| compound | symmetry | case | method | remark | result |
|---|---|---|---|---|---|
| NbSnS$_3$Se | P3m1, trigonal | - | rVV10 | - | B$_0$ 41 GPa |
| W$_3$Ta$_2$Ti | P4/mmm, tetragonal | - | r²SCAN | - | average DOS within approximately ±0.2 eV of the Fermi level 1.027 states/eV per atom |
| Ag2WS4 | I-42m | +3% uniaxial strain along [100] | r²SCAN+rVV10 | - | lowest zone-centre optic mode frequency (negative when imaginary) 46.63 cm⁻¹ |
| Sb3ScSe2S2Te2 | Cm | - | r²SCAN+D3(BJ) | doubtful | directional harmonic mean hole mass ⟨1/m$_h$*⟩⁻¹ 1.132 m_e |
| MnCa$_2$O$_2$Cl$_2$ | I4/mmm, tetragonal | - | r²SCAN+rVV10 | - | net magnetization 0.70 μB per atom |
| Ni$_4$PdSc | F$\bar{4}$3m, cubic | +1.5% [110] uniaxial strain | r²SCAN | - | volume per atom 12.6 Å³ per atom |
| Al$_4$PAs$_2$Sb | P$\bar{4}$2m, tetragonal | - | GAM | - | lowest zone-centre optic mode frequency (negative when imaginary) 97.28 cm⁻¹ |
| LaRuGeN | P4/nmm | - | r²SCAN | - | average DOS within approximately ±0.2 eV of the Fermi level 0.348 states/eV per atom |